DFT results

Q: What does r2SCAN+D4 give for BiAsO₃ (P2₁/c, No. 14)?
A: The ρ is 7.29 g/cm3 and the energy relative to the most stable decomposition products is -46 meV per atom.

Task: estimate the r²SCAN result for Sr4CdSi7 (P-6m2).
Answer: ρ 3.84 g/cm3, energy relative to the most stable decomposition products 31 meV per atom, cohesive energy (E_coh) 3.81 eV per atom and DOS(E_F) 0.39 per eV per atom

Q: What does r²SCAN give for Nb₃W intermetallic (Cmmm, No. 65)?
A: The ρ is 11.02 g/cm3, the energy relative to the most stable decomposition products is 23 meV per atom, the cohesive energy (E_coh) is 6.82 eV per atom and the DOS(E_F) is 1.07 per eV per atom.

Q: What does r2SCAN+rVV10 give for Li₂W₄O₈I₃Br₇ (P1̄, No. 2)?
A: The ρ is 5.48 g/cm3, the energy relative to the most stable decomposition products is 10 meV per atom and the cohesive energy (E_coh) is 4.61 eV per atom.

Task: estimate the r2SCAN+rVV10 result for CHOF₃ (Cmc2₁, No. 36).
Answer: ρ 2.28 g/cm3, energy relative to the most stable decomposition products 58 meV per atom and cohesive energy (E_coh) 4.29 eV per atom

Q: What does PBEsol give for Pd₅SnGe₂ (palladium tin germanide) (I4/mcm, No. 140)?
A: The ρ is 10.69 g/cm3, the energy relative to the most stable decomposition products is 89 meV per atom and the DOS(E_F) is 0.29 per eV per atom.

When PdO (P42/mmc) is measured, the density is 8.3 g/cm³ (tetragonal, 298 K) and the cohesive energy is 741 kJ/mol (heats of formation).
Task: estimate the r²SCAN result for tetragonal palladium oxide.
Answer: ρ 8.13 g/cm3, energy relative to the most stable decomposition products -128 meV per atom, cohesive energy (E_coh) 4.06 eV per atom and DOS(E_F) 0.19 per eV per atom

Q: What does r²SCAN give for RhBe₈Ga intermetallic (R3̄m, No. 166)?
A: The ρ is 4.37 g/cm3, the energy relative to the most stable decomposition products is 118 meV per atom, the cohesive energy (E_coh) is 4.00 eV per atom and the DOS(E_F) is 0.21 per eV per atom.

Q: What does r2SCAN+U give for ScCm7Mo6O30 (R-3)?
A: The ρ is 8.49 g/cm3 and the energy relative to the most stable decomposition products is 25 meV per atom.

Q: What does r²SCAN give for Al5Nb3O12 (P-3c1)?
A: The ρ is 5.06 g/cm3, the energy relative to the most stable decomposition products is 84 meV per atom and the cohesive energy (E_coh) is 6.52 eV per atom.

Task: estimate the r2SCAN+U result for BeCoAlO₄ (beryllium cobalt aluminum oxide) (P4₁22, No. 91).
Answer: ρ 4.66 g/cm3 and energy relative to the most stable decomposition products 24 meV per atom

Task: estimate the r²SCAN result for W2OsN (P63/mmc).
Answer: ρ 18.90 g/cm3, energy relative to the most stable decomposition products 16 meV per atom, cohesive energy (E_coh) 7.49 eV per atom and DOS(E_F) 0.30 per eV per atom